Calculated properties

monoclinic HfO2 (P21/c), Rh on Hf's site, charge -2, spin 1/2, about C1 symmetry, nucleus: O with 3 Hf at 2.08 to 2.14 Å, 2.54 Å from the atom with the most spin
functional: hybrid DFT (HSE06)
smallest-magnitude principal value of the ¹⁷O hyperfine tensor: -32.8 MHz
¹⁷O principal hyperfine coupling constant (middle by magnitude): -32.8 MHz
¹⁷O principal hyperfine coupling constant (largest in magnitude): -47.1 MHz
core spin-polarisation contribution to A_iso(¹⁷O): 3.10 MHz

corundum (alumina), silicon incorporated on the aluminum sublattice neighboring magnesium incorporated on the aluminum sublattice, charge -1, spin 1/2, about C1 symmetry, nucleus: O with 3 Al at 1.79 to 1.92 Å, 2.35 Å from the atom with the most spin
functional: hybrid DFT (HSE06)
remark: this charge is never the stable one
smallest-magnitude principal value of the ¹⁷O hyperfine tensor: -94.6 MHz
¹⁷O principal hyperfine coupling constant (middle by magnitude): -94.8 MHz
¹⁷O principal hyperfine coupling constant (largest in magnitude): -135 MHz
core spin-polarisation contribution to A_iso(¹⁷O): 9.23 MHz